Simulation summary

Task: estimate the r2SCAN+rVV10 on r2SCAN geometries result for cleavage along the (311) plane of cubic titanium nitride TiN (space group Fm-3m) (split across an interplanar gap of 0.64 Å, exposing nitrogen on one face and titanium on the opposite face) (remark: not checked against measurements; r2SCAN probably overstates the clean faces' magnetism).
Answer: Griffith work of fracture after relaxation in a 1×1 in-plane cell (both fracture surfaces together) 5.95 J/m2, unrelaxed work of separation (both surfaces combined) 7.48 J/m2 and critical stress σ_c for rigid cleavage, estimated at the r²SCAN peak-stress opening 46.5 GPa

Q: What does LAK on r2SCAN geometries give for an O atom (bonded to 2 Ga and 1 Zn; 3.54 Å from the defect) at interstitial H (charge -1; as a hydroxyl; nearest metals Zn at 2.3 Å, Zn at 2.4 Å, Ga at 2.6 Å, Ga at 2.6 Å and Ga at 2.9 Å) in amorphous Ga-Zn oxide (Ga:Zn = 1:2) (remark: such values missed their lab check; a learned potential made the glass; metals trap two of the electrons, and in HSE06 such forms are almost never as stable as charge +1)?
A: The ¹⁷O NMR quadrupolar coupling parameter C_Q is 4.71 MHz.

Task: estimate the optB88-vdW//rev-vdW-DF2 result for NiCp(NO) adsorbed on Ni/Si-terminated NiSi(111) (remark: the same calculation in rev-vdW-DF2 missed its lab check).
Answer: adsorption energy, with more negative values meaning stronger binding -2.86 eV and energy of formation from Ni(s), CH4(g), NH3(g), H2O(g) and H2(g) 6.27 eV

Q: What does r²SCAN give for an O atom (neighbours Zn at 1.93 Å (which has 4 O), Zn at 1.95 Å (5 O), In at 2.08 Å (5 O); 2.64 Å from the defect) at interstitial H (charge -1; as H on metal; nearest metals In at 1.8 Å, In at 1.9 Å, Zn at 3.1 Å, In at 3.3 Å and Ga at 3.3 Å) in amorphous In-Ga-Zn oxide (In:Ga:Zn = 4:1:1) (remark: not checked against measurements; a learned potential made the glass; usually not the lowest form at this charge; without the cell's charged background, about 0.2 eV higher per unit of positive charge; with the core hole its sign may differ)?
A: The initial-state O 1s core-level binding energy shift relative to the O average in the defect-free film is -0.83 eV and the initial-state ΔBE(O 1s) vs. the same atom without the defect is -0.51 eV.

Task: estimate the LAK on r2SCAN geometries result for an O atom (bonded to 1 In, 1 Ga and 1 Zn; 3.41 Å from the defect) at interstitial H (charge -1; as H on metal; nearest metals Ga at 1.5 Å, In at 3.0 Å, Ga at 3.2 Å, Ga at 3.4 Å and Ga at 3.5 Å) in InGaZnO4 (amorphous, low density, 4.75 g/cm³) (remark: such values missed their lab check; a learned potential made the glass; usually not the lowest form at this charge; the sign means little, as η is near 1).
Answer: ¹⁷O NMR quadrupolar coupling parameter C_Q -3.50 MHz

Task: estimate the PBE0-D3(BJ) result for the gas-phase reaction CdH2 → CdH + H.
Answer: DH_298 (bond dissociation enthalpy) 288.5 kJ mol⁻¹ and entropy of reaction, ΔS_rxn (T = 298 K, P = 1 bar) 118 J/(mol K)

Q: What does ωB97X-D3(BJ) give for gaseous SnMe3(NCO) (name: (isocyanato)trimethyltin)?
A: The Sn Hirshfeld charge is 0.62 e, the Hirshfeld charge on each CH3 ligand is -0.09 e and the Hirshfeld charge on the isocyanato ligand is -0.36 e.

Task: estimate the HSE06 result for Si on In's site next to interstitial O in bixbyite In2O3 (space group Ia-3) (charge +2, spin 1/2, on the In site with 6 O at a mean 2.19 Å, about C1 symmetry, nucleus: In with 6 O at 2.07 to 2.49 Å, 3.09 Å from the atom with the most spin) (remark: the sign means little, as η is near 1).
Answer: e²Qq/h of ¹¹⁵In -91.3 MHz and η_Q 0.99

Q: What does DD-r2SCAN give for an O-for-N substitution in β-Si3N4 (space group P63/m) (N site type: 3 × Si at mean 1.73 Å, spin polarization 0 μB at q = +1 and 1 μB at q = 0) (remark: one charge is never the lowest (negative U))?
A: The (+1/0) level relative to the valence band maximum is 4.62 eV and the (+1/0) level's depth below the conduction band minimum is 2.33 eV.

Task: estimate the DD-RSH-CAM result for a Co-for-Zn substitution in zinc oxide ZnO (remark: a charge may not be stable; this method missed its lab check).
Answer: maximum stable charge state 3 e

Task: estimate the optB88-vdW//rev-vdW-DF2 result for the Co(CO)4 adsorbate on the silicon-terminated (111) face of CoSi2 already covered by 16.1 additional silicon atoms per square nanometer (A = 1.12 nm²) (remark: the same calculation in rev-vdW-DF2 missed its lab check on clean surfaces).
Answer: adsorption energy, with more negative values meaning stronger binding -1.69 eV and ΔΔE_ads vs. clean surface (positive = weaker binding) 0.12 eV

Task: estimate the r2SCAN ΔSCF on r2SCAN+rVV10 geometries result for a Cl atom (bonded to Ta) of intact adsorbed TaCl5 on clean RuAl(110) (at a coverage of 1.00/nm²) (remark: its lab check passed, but had no case like this; at best metastable, as a reacted form is lower; a charge-transfer final state, so the main line may lie higher).
Answer: Cl 2p3/2 core-electron binding energy (CEBE) from E_F on a scale anchored to one measured line 197.58 eV

Q: What does PBE0-D3(BJ)//ωB97X-D3(BJ) give for RhCl → Rh + Cl (gas phase) (remark: not checked against measurements; a ground state's spin is unsure; an atom's spin-orbit lowering may be too small)?
A: The bond dissociation energy at 0 K is 3.51 eV.

Q: What does ωB97X-D3(BJ) give for gaseous GeCl2(NHMe2) (name: dichloro(dimethylamine)germanium)?
A: The zero-point vibrational energy (ZPVE) is 2.693 eV.

Task: estimate the r²SCAN result for Cu diffusion in bulk hcp Ru (remark: this method missed its lab check).
Answer: Cu–V pair migration energy (Ru sites) 2.12 eV

Q: What does GGA-PBEsol give for perovskite SrHfO3 with 4 Sr replaced by Ca in a supercell of 8 formula units (one quasi-random cell, stress-free, space group Pm, pseudocubic axes a ≤ b ≤ c, single domain at 0 K and fixed strain) (remark: not checked against measurements; the perovskite cell's tilts and polarity may come from its cation order; the cell is polar, so this may be a frozen ferroelectric's response)?
A: The dielectric constant along a between fields of ±1 MV/cm is 36.8, the dielectric polarisation induced along a by a 1 MV cm⁻¹ field is 3.17 μC/cm2 and the energy storage density at 1 MV/cm along the a axis is 1.58 J/cm³.

Task: estimate the r2SCAN-D4//PBE0-D3(BJ) result for gaseous RhBr2.
Answer: broken-symmetry (BS) doublet energy referenced to the quartet 23.5 kJ mol⁻¹

Task: estimate the r2SCAN+rVV10 result for the reaction O-H* + MoCl5 → O-MoCl4* + HCl at a full inhibitor layer of butyltrihydroxysilane (bound by Si(nBu)(OH)3 + OH* → SiC4H11O3* + H2O; 3.6 per nm²), less one molecule per cell, on a-Al2O3 with an OH site density of 7.2 sites/nm² (supercell area of 1.11 nm²) (remark: not checked against measurements; a product has no bond to the surface, and might desorb; one patch of a glass that a learned potential made; the reference layer relaxed to a lower form; the separated products may be too high; the slab has a lower form).
Answer: E(separated products) − E(separated reactants) -1.20 eV

Q: What does LAK on r2SCAN geometries give for an In atom (neighbours O at 2.15, 2.17 and 2.18 Å; H at 1.96 Å; nearest metal In at 2.99 Å; 1.79 Å from the defect) with the most spin in its sphere at an O vacancy holding one H (charge 0; as H on metal; the missing O was bonded to 2 In and 1 Zn; nearest metals In at 1.8 Å, Zn at 2.0 Å, In at 2.2 Å, In at 3.5 Å and Ga at 3.5 Å) in a-InGaZnO (In:Ga:Zn = 4:2:3) (remark: not checked against measurements; a learned potential made the glass; it may ionize in a larger cell; the isotropic part lacks core polarization; this form is never the stable one in HSE06)?
A: The isotropic hyperfine constant A_iso of ¹¹⁵In is 2523 MHz, the ¹¹⁵In HFCC (smallest-magnitude principal component) is 2439 MHz, the A_mid(¹¹⁵In) (hyperfine principal value of intermediate magnitude) is 2454 MHz and the ¹¹⁵In hyperfine coupling tensor principal component (largest in magnitude) is 2677 MHz.

Task: estimate the binary-encounter-Bethe (BEB) theory on Hartree-Fock orbitals with an ωB97M-V threshold result for gaseous Mo(CO)6 (name: hexacarbonylmolybdenum) (remark: not checked against measurements; its ionization threshold is unsure; Hartree-Fock's electronic state may differ from DFT's).
Answer: Maxwellian electron-impact ionization rate coefficient at T_e = 2 eV 8.8e-16 m³/s, Maxwellian electron-impact ionization rate coefficient at T_e = 3 eV 5e-15 m³/s, Maxwellian electron-impact ionization rate coefficient at T_e = 5 eV 2.5e-14 m³/s and Maxwellian electron-impact ionization rate coefficient at T_e = 10 eV 1.2e-13 m³/s

Task: estimate the B3LYP-D4/C-PCM with no outer waters result for [Pd(OH)2(H2O)4]2+ (solvent: water) (six-coordinate octahedral, total spin 0).
Answer: Pd–OH bond length 1.926 angstrom, shortest Pd–O(aqua) bond length 2.009 angstrom and longest Pd–water bond distance 2.106 angstrom

Task: estimate the HSE06 result for O interstitial in 3:2:1 (In:Ga:Zn) amorphous In-Ga-Zn oxide (at a site where it rests at charge 0 as a peroxide ion, with O bonded to In at 2.35 Å, In at 2.38 Å, In at 2.44 Å, and O bonded to In at 2.13 Å, In at 2.17 Å, In at 2.43 Å) (remark: a learned potential made the glass; not checked against measurements, and a related check on crystals missed; a single hole may be bound too weakly; one site in one model).
Answer: correlation energy U -0.06 eV

Q: What does harmonic transition-state theory on optB88-vdW//rev-vdW-DF2 give for the reaction SiI3N(CH3)2* → SiI2N(CH3)2* + I* on Si-terminated tetragonal WSi2(112) (remark: the same calculation in rev-vdW-DF2 missed its lab check on barriers)?
A: The log10 k_f(200 °C) in s⁻¹ is 11.3, the log10 k_f(300 °C) in s⁻¹ is 11.6, the log10 k_f(400 °C) in s⁻¹ is 11.8, the log₁₀(k_−1/s⁻¹), reverse step, per site with θ = 1 for each reacting adsorbate, T = 300 °C is -2.6 and the base-10 logarithm of the reactive sticking coefficient at 300 °C is 0.0.

Q: What does transition-state theory on rev-vdW-DF2//r2SCAN+rVV10 give for the reaction O-H* + HfCp(OMe)3 → O-Hf(C5H5)(OMe)2* + MeOH (HfCp(OMe)3 = (cyclopentadienyl)trimethoxohafnium) at a full inhibitor layer of bis(dimethylamino)dimethylsilane (bound by SiMe2(NMe2)2 + H* → SiC4H12N* + C2H7N; 1.7 per nm²), less one molecule per cell, on a-HfO2 with an OH site density of 6.7 sites/nm² (1.19 nm² surface unit cell, gas-phase pressure of 10 Pa) (remark: not checked against measurements; one patch of a glass that a learned potential made; with estimated vibrations)?
A: The common logarithm of the net per-site reaction rate in s⁻¹ at 150 °C, competition from other reactions ignored is 4.1, the common logarithm of the net per-site reaction rate in s⁻¹ at 250 °C, competition from other reactions ignored is 3.3 and the common logarithm of the net per-site reaction rate in s⁻¹ at 350 °C, competition from other reactions ignored is 1.7.